Calculated properties

N transport along the Σ9 (114)[1-10] symmetric tilt GB in bcc W by GGA-PBEsol (remark: the same calculation in r2SCAN missed its lab check) -> energy change on segregation from the lowest-energy site in bulk W (negative if energetically favourable) -2.53 eV